Simulation summary

| Compound | Method | Remark | Result |
|---|---|---|---|
| Co–Fe–B glass (64 at.% Co, 19 at.% Fe and 17 at.% B) | DFT-r2SCAN | a learned potential made the glass; some cells are partly ordered | harmonic cV at 100 K 0.229 kJ/(kg K); harmonic cV at 150 K 0.323 kJ/(kg K); harmonic cV at 200 K 0.378 kJ/(kg K); harmonic cV at 250 K 0.412 kJ/(kg K); harmonic cV at 300 K 0.434 kJ/(kg K); harmonic cV at 400 K 0.459 kJ/(kg K) |
| Co–Fe–B glass (61 at.% Co, 5 at.% Fe and 34 at.% B) | DFT-r2SCAN | a learned potential made the glass | harmonic cV at 100 K 0.214 kJ/(kg K); harmonic cV at 150 K 0.323 kJ/(kg K); harmonic cV at 200 K 0.397 kJ/(kg K); harmonic cV at 250 K 0.446 kJ/(kg K); harmonic cV at 300 K 0.480 kJ/(kg K); harmonic cV at 400 K 0.521 kJ/(kg K) |
| As–Te–Se glass (5 at.% As, 9 at.% Te and 86 at.% Se) | r2SCAN+rVV10 | a learned potential made the glass | harmonic cV at 500 K 0.295 kJ/(kg K); harmonic cV at 600 K 0.297 kJ/(kg K) |
| amorphous Sn65Ga29In6 oxide | r2SCAN+rVV10 | a learned potential made the glass | harmonic cV at 500 K 0.469 kJ/(kg K); harmonic cV at 600 K 0.486 kJ/(kg K) |
| Ag–Sb–Se glass (7 at.% Ag, 25 at.% Sb and 68 at.% Se) | r2SCAN+rVV10 | a learned potential made the glass | harmonic cV at 500 K 0.269 kJ/(kg K); harmonic cV at 600 K 0.270 kJ/(kg K) |
| Si-Al-O-N glass (cation ratio Si:Al = 78:22, N/(N+O) = 0.64) | r2SCAN+rVV10 | a learned potential made the glass | harmonic cV at 100 K 0.189 kJ/(kg K); harmonic cV at 150 K 0.344 kJ/(kg K); harmonic cV at 200 K 0.486 kJ/(kg K); harmonic cV at 250 K 0.609 kJ/(kg K); harmonic cV at 300 K 0.713 kJ/(kg K); harmonic cV at 400 K 0.867 kJ/(kg K) |
| Co–Nb–Fe glass (68 at.% Co, 18 at.% Nb and 14 at.% Fe) | DFT-r2SCAN | a learned potential made the glass; some cells are partly ordered | harmonic cV at 100 K 0.219 kJ/(kg K); harmonic cV at 150 K 0.291 kJ/(kg K); harmonic cV at 200 K 0.327 kJ/(kg K); harmonic cV at 250 K 0.346 kJ/(kg K); harmonic cV at 300 K 0.358 kJ/(kg K); harmonic cV at 400 K 0.370 kJ/(kg K) |
| HfYAlOx glass (Hf:Y:Al = 44:31:25) | r2SCAN+rVV10 | a learned potential made the glass | harmonic cV at 100 K 0.145 kJ/(kg K); harmonic cV at 150 K 0.220 kJ/(kg K); harmonic cV at 200 K 0.281 kJ/(kg K); harmonic cV at 250 K 0.327 kJ/(kg K); harmonic cV at 300 K 0.360 kJ/(kg K); harmonic cV at 400 K 0.404 kJ/(kg K) |
| Fe–Co–B glass (79 at.% Fe, 7 at.% Co and 14 at.% B) | DFT-r2SCAN | a learned potential made the glass; some cells are partly ordered | harmonic cV at 100 K 0.236 kJ/(kg K); harmonic cV at 150 K 0.332 kJ/(kg K); harmonic cV at 200 K 0.388 kJ/(kg K); harmonic cV at 250 K 0.421 kJ/(kg K); harmonic cV at 300 K 0.442 kJ/(kg K); harmonic cV at 400 K 0.467 kJ/(kg K) |
| amorphous Hf58La23Si14Al5 oxide | r2SCAN+rVV10 | a learned potential made the glass | harmonic cV at 500 K 0.370 kJ/(kg K); harmonic cV at 600 K 0.384 kJ/(kg K) |
| Si0.649B0.351:H glass (6 at.% H, ρ = 2.066 g/cm³) | r2SCAN+rVV10 | a learned potential made the glass | harmonic cV at 100 K 0.296 kJ/(kg K); harmonic cV at 150 K 0.486 kJ/(kg K); harmonic cV at 200 K 0.638 kJ/(kg K); harmonic cV at 250 K 0.754 kJ/(kg K); harmonic cV at 300 K 0.840 kJ/(kg K); harmonic cV at 400 K 0.955 kJ/(kg K) |
| Co–Zr–Sc–B glass (55 at.% Co, 18 at.% Zr, 5 at.% Sc and 22 at.% B) | DFT-r2SCAN | a learned potential made the glass | harmonic cV at 500 K 0.441 kJ/(kg K); harmonic cV at 600 K 0.448 kJ/(kg K) |
| NbTaHfOx glass (Nb:Ta:Hf = 45:33:22) | r2SCAN+rVV10 | a learned potential made the glass | harmonic cV at 100 K 0.150 kJ/(kg K); harmonic cV at 150 K 0.222 kJ/(kg K); harmonic cV at 200 K 0.277 kJ/(kg K); harmonic cV at 250 K 0.319 kJ/(kg K); harmonic cV at 300 K 0.351 kJ/(kg K); harmonic cV at 400 K 0.392 kJ/(kg K) |
| LaAlZrOx glass (La:Al:Zr = 53:41:6) | r2SCAN+rVV10 | a learned potential made the glass | harmonic cV at 500 K 0.491 kJ/(kg K); harmonic cV at 600 K 0.508 kJ/(kg K) |
| Ge–Te–Se glass (25 at.% Ge, 40 at.% Te and 35 at.% Se) | r2SCAN+rVV10 | a learned potential made the glass | harmonic cV at 500 K 0.253 kJ/(kg K); harmonic cV at 600 K 0.255 kJ/(kg K) |
| amorphous Ni60B40 | DFT-r2SCAN | a learned potential made the glass | harmonic cV at 100 K 0.223 kJ/(kg K); harmonic cV at 150 K 0.334 kJ/(kg K); harmonic cV at 200 K 0.411 kJ/(kg K); harmonic cV at 250 K 0.465 kJ/(kg K); harmonic cV at 300 K 0.503 kJ/(kg K); harmonic cV at 400 K 0.550 kJ/(kg K) |
| AlHfSiOx glass (Al:Hf:Si = 47:39:14) | r2SCAN+rVV10 | a learned potential made the glass | harmonic cV at 500 K 0.512 kJ/(kg K); harmonic cV at 600 K 0.536 kJ/(kg K) |
| amorphous Zn77In13Si10 oxide | r2SCAN+rVV10 | a learned potential made the glass | harmonic cV at 500 K 0.560 kJ/(kg K); harmonic cV at 600 K 0.578 kJ/(kg K) |
| amorphous Sn44In39Ga17 oxide | r2SCAN+rVV10 | a learned potential made the glass | harmonic cV at 500 K 0.446 kJ/(kg K); harmonic cV at 600 K 0.460 kJ/(kg K) |
| In-Zn-O glass (cation ratio In:Zn = 94:6) | r2SCAN+rVV10 | a learned potential made the glass | harmonic cV at 100 K 0.168 kJ/(kg K); harmonic cV at 150 K 0.242 kJ/(kg K); harmonic cV at 200 K 0.297 kJ/(kg K); harmonic cV at 250 K 0.337 kJ/(kg K); harmonic cV at 300 K 0.364 kJ/(kg K); harmonic cV at 400 K 0.398 kJ/(kg K) |
| La-Al-Hf-O-N glass (cation ratio La:Al:Hf = 50:40:10, N/(N+O) = 0.31) | r2SCAN+rVV10 | a learned potential made the glass | harmonic cV at 100 K 0.166 kJ/(kg K); harmonic cV at 150 K 0.241 kJ/(kg K); harmonic cV at 200 K 0.299 kJ/(kg K); harmonic cV at 250 K 0.342 kJ/(kg K); harmonic cV at 300 K 0.374 kJ/(kg K); harmonic cV at 400 K 0.415 kJ/(kg K) |
| Ge–Te–Se glass (49 at.% Ge, 33 at.% Te and 18 at.% Se) | r2SCAN+rVV10 | a learned potential made the glass | harmonic cV at 100 K 0.205 kJ/(kg K); harmonic cV at 150 K 0.237 kJ/(kg K); harmonic cV at 200 K 0.250 kJ/(kg K); harmonic cV at 250 K 0.257 kJ/(kg K); harmonic cV at 300 K 0.262 kJ/(kg K); harmonic cV at 400 K 0.266 kJ/(kg K) |
| TaGaHfOx glass (Ta:Ga:Hf = 72:17:11) | r2SCAN+rVV10 | a learned potential made the glass | harmonic cV at 500 K 0.362 kJ/(kg K); harmonic cV at 600 K 0.375 kJ/(kg K) |
| HfCu glass (atomic ratio Hf:Cu = 60:40) | DFT-r2SCAN | a learned potential made the glass | harmonic cV at 500 K 0.186 kJ/(kg K); harmonic cV at 600 K 0.186 kJ/(kg K) |
| Zn-In-O glass (cation ratio Zn:In = 57:43) | r2SCAN+rVV10 | a learned potential made the glass | harmonic cV at 100 K 0.199 kJ/(kg K); harmonic cV at 150 K 0.282 kJ/(kg K); harmonic cV at 200 K 0.344 kJ/(kg K); harmonic cV at 250 K 0.389 kJ/(kg K); harmonic cV at 300 K 0.420 kJ/(kg K); harmonic cV at 400 K 0.457 kJ/(kg K) |
| SiZrBOx glass (Si:Zr:B = 62:23:15) | r2SCAN+rVV10 | a learned potential made the glass; the cells have voids | harmonic cV at 500 K 0.820 kJ/(kg K); harmonic cV at 600 K 0.870 kJ/(kg K) |
| (In0.81Ga0.19)2O3 glass | r2SCAN+rVV10 | a learned potential made the glass | harmonic cV at 500 K 0.435 kJ/(kg K); harmonic cV at 600 K 0.448 kJ/(kg K) |
| TiWNbOx glass (Ti:W:Nb = 66:22:12) | r2SCAN+rVV10 | a learned potential made the glass | harmonic cV at 100 K 0.195 kJ/(kg K); harmonic cV at 150 K 0.302 kJ/(kg K); harmonic cV at 200 K 0.386 kJ/(kg K); harmonic cV at 250 K 0.449 kJ/(kg K); harmonic cV at 300 K 0.497 kJ/(kg K); harmonic cV at 400 K 0.560 kJ/(kg K) |
| amorphous B51C49 at 1.772 g/cm³ | r2SCAN+rVV10 | a learned potential made the glass | harmonic cV at 100 K 0.195 kJ/(kg K); harmonic cV at 150 K 0.396 kJ/(kg K); harmonic cV at 200 K 0.612 kJ/(kg K); harmonic cV at 250 K 0.819 kJ/(kg K); harmonic cV at 300 K 1.01 kJ/(kg K); harmonic cV at 400 K 1.31 kJ/(kg K) |
| amorphous Ge45Sb25Te30 | r2SCAN+rVV10 | a learned potential made the glass | harmonic cV at 500 K 0.243 kJ/(kg K); harmonic cV at 600 K 0.244 kJ/(kg K) |
| Co–Zr–B–P glass (82 at.% Co, 7 at.% Zr, 6 at.% B and 5 at.% P) | DFT-r2SCAN | a learned potential made the glass; some cells are partly ordered | harmonic cV at 100 K 0.230 kJ/(kg K); harmonic cV at 150 K 0.311 kJ/(kg K); harmonic cV at 200 K 0.355 kJ/(kg K); harmonic cV at 250 K 0.380 kJ/(kg K); harmonic cV at 300 K 0.396 kJ/(kg K); harmonic cV at 400 K 0.413 kJ/(kg K) |
| SiC glass (atomic ratio Si:C = 53:47, ρ = 2.259 g/cm³) | r2SCAN+rVV10 | a learned potential made the glass | harmonic cV at 100 K 0.202 kJ/(kg K); harmonic cV at 150 K 0.383 kJ/(kg K); harmonic cV at 200 K 0.544 kJ/(kg K); harmonic cV at 250 K 0.676 kJ/(kg K); harmonic cV at 300 K 0.779 kJ/(kg K); harmonic cV at 400 K 0.922 kJ/(kg K) |